Computed values

According to r2SCAN meta-GGA, CuMnS2 (space group Pmma) has a bare Drude plasma energy of 2.47 eV, a lowest bare plasma energy over all polarisations of 2.14 eV, a lowest volume plasmon energy Ep of 19.60 eV, a solar energy absorption of an opaque layer of 64 %, a VLT (10 nm film) of 56 % and a hyperbolic bandwidth of 0.00 eV. At the r2SCAN meta-GGA level, Mg4NiBi2 (space group I4/mcm) shows a bare Drude plasma energy of 3.55 eV, a lowest bare plasma energy over all polarisations of 3.47 eV, a lowest volume plasmon energy Ep of 13.44 eV, a −ε′/ε″ (633 nm) of 0.58, a solar energy absorption of an opaque layer of 34 % and a VLT (10 nm film) of 24 %. At the r2SCAN meta-GGA level, Pt3Al2 (space group I4/mmm) shows a bare Drude plasma energy of 6.88 eV, a lowest bare plasma energy over all polarisations of 5.46 eV, a lowest volume plasmon energy Ep of 19.35 eV, a −ε′/ε″ (633 nm) of 0.79, a solar energy absorption of an opaque layer of 34 % and a VLT (10 nm film) of 43 %. According to r2SCAN meta-GGA, HfTiNi (space group Cmcm) has a bare Drude plasma energy of 4.12 eV, a lowest bare plasma energy over all polarisations of 4.01 eV, a lowest volume plasmon energy Ep of 15.31 eV, a −ε′/ε″ (633 nm) of 0.16, a solar energy absorption of an opaque layer of 39 % and a VLT (10 nm film) of 22 %. At the r2SCAN meta-GGA level, Pd5S2 (space group C2/c) shows a bare Drude plasma energy of 2.64 eV, a lowest bare plasma energy over all polarisations of 2.19 eV, a −ε′/ε″ (633 nm) of 0.20, a solar energy absorption of an opaque layer of 44 %, a VLT (10 nm film) of 37 % and an absorptive part ε2 of the interband dielectric function averaged from 800 to 2500 nm of 39. At the r2SCAN meta-GGA level, Ta2IrAu (space group P4/mmm) shows a bare Drude plasma energy of 6.25 eV, a lowest bare plasma energy over all polarisations of 4.53 eV, a lowest volume plasmon energy Ep of 14.40 eV, a −ε′/ε″ (633 nm) of 0.07, a solar energy absorption of an opaque layer of 39 % and a VLT (10 nm film) of 23 %. According to r2SCAN meta-GGA, Ge3Se4 (space group C2/m) has a bare Drude plasma energy of 3.34 eV, a lowest bare plasma energy over all polarisations of 3.06 eV, a lowest volume plasmon energy Ep of 18.15 eV, a solar energy absorption of an opaque layer of 56 %, a VLT (10 nm film) of 30 % and a hyperbolic bandwidth of 0.00 eV. According to r2SCAN meta-GGA, Ca8NiAu2 (space group C2/m) has a bare Drude plasma energy of 2.77 eV, a lowest bare plasma energy over all polarisations of 2.36 eV, a lowest volume plasmon energy Ep of 4.10 eV, a transparency bandwidth above the plasmon resonance of 0.00 eV, a −ε′/ε″ (633 nm) of 1.1 and a solar energy absorption of an opaque layer of 32 %. According to r²SCAN+rVV10, AgTeCl (space group C2/m) has a bare Drude plasma energy of 2.41 eV, a lowest bare plasma energy over all polarisations of 1.01 eV, a lowest volume plasmon energy Ep of 5.04 eV, a solar energy absorption of an opaque layer of 70 %, a VLT (10 nm film) of 65 % and a hyperbolic bandwidth of 0.76 eV. At the r2SCAN meta-GGA level, IrAuZn2 (space group I4/mmm) shows a bare Drude plasma energy of 6.76 eV, a lowest bare plasma energy over all polarisations of 6.00 eV, a lowest volume plasmon energy Ep of 16.16 eV, a −ε′/ε″ (633 nm) of 0.33, a solar energy absorption of an opaque layer of 37 % and a VLT (10 nm film) of 28 %. According to r2SCAN meta-GGA, YSc4Mg (space group P4/mmm) has a bare Drude plasma energy of 2.42 eV, a lowest bare plasma energy over all polarisations of 1.68 eV, a lowest volume plasmon energy Ep of 12.41 eV, a −ε′/ε″ (633 nm) of 0.20, a solar energy absorption of an opaque layer of 44 % and a VLT (10 nm film) of 32 %. According to r2SCAN meta-GGA, Y8Si5As (space group I-4) has a bare Drude plasma energy of 1.58 eV, a lowest volume plasmon energy Ep of 14.75 eV, a solar energy absorption of an opaque layer of 53 %, a VLT (10 nm film) of 33 %, a hyperbolic bandwidth of 0.00 eV and an absorptive part ε2 of the interband dielectric function averaged from 800 to 2500 nm of 21.